| Formula | System | Theory | Remark | Result |
|---|---|---|---|---|
| amorphous Si3N4 film surface with NH2 and NH site densities of 4.3 and 4.3 nm⁻², respectively | reaction N-H* + HfCp(NMe2)3 → N-Hf(C5H5)(NMe2)2* + HNMe2 (HfCp(NMe2)3 = (cyclopentadienyl)tris(dimethylamido)hafnium) at a full inhibitor layer of octylphosphonic acid (bound by OctPO3H2 + NH2* → PC8H18O3* + NH3; 4.3 per nm²), less one molecule per cell,, 1.16 nm² of surface per supercell | r2SCAN+rVV10 | not checked against measurements; from a constrained structure, not a true saddle; its edge-sharing tetrahedra may be unusually reactive; one patch of a glass that a learned potential made; the reference layer relaxed to a lower form; the slab has a lower form | E_TS relative to the separated reactants 5.68 eV; surface reaction barrier starting from the adsorbed state 6.42 eV; change in transition-state energy on inhibition, inhibited minus uninhibited, most favourable site on each surface 6.17 eV |
| amorphous SiO2 with 4.1 OH/nm² | reaction [C7H5O2]* + Ru(EtCp)2 → EtCp* + [C7H5O2]Ru(EtCp) (Ru(EtCp)2 = bis(ethylcyclopentadienyl)ruthenium) at a full inhibitor layer of benzoic acid (bound by PhCOOH + OH* → C7H5O2* + H2O; 3.4 per nm²), 1.45 nm² of surface per supercell | r2SCAN+rVV10 | not checked against measurements; from a constrained structure, not a true saddle; one patch of a glass that a learned potential made; the slab has a lower form | E_TS relative to the separated reactants 4.58 eV; surface reaction barrier starting from the adsorbed state 5.40 eV |